Within GW (G0W0@r2SCAN), ZnAlAsS (space group R3m) is found to have a computed band gap of 2.68 eV.